Within DFT-r2SCAN, Mn5Ga2Ge (I-4m2) (+2% biaxial strain in the (001) plane) (remark: not the ground state) is found to have an average volume per atom of 14.2 Å^3/atom.
Cr1 Ga2 Ir2 Ni1 Ti2 (P-4m2) was studied in BEEF-vdW, where its average volume per atom equals 14.0 Å^3/atom.
Within PET-OMat-S (machine-learned potential), Ge1 Pt2 Si1 Ti2 (P2_1/m) (at 8 GPa) is found to have an average volume per atom of 14.8 Å^3/atom.
Within DFT-PBEsol, TiPtSi (P63mc) is found to have an average volume per atom of 15.0 Å^3/atom.
Within PET-MAD-S 1.6 (machine-learned potential), F5 K1 Mg2 (Immm) is found to have an average volume per atom of 11.5 Å^3/atom.
Al4 Bi3 In3 P4 (R3m) was studied in DFT-r2SCAN, where its average volume per atom equals 27.5 Å^3/atom.
Within DFT-HSE06, As2 Cl1 Ho1 O4 (P4/mmm) is found to have an average volume per atom of 13.9 Å^3/atom.
Within OFR2, Au3 W1 (Pmmn) is found to have an average volume per atom of 16.6 Å^3/atom.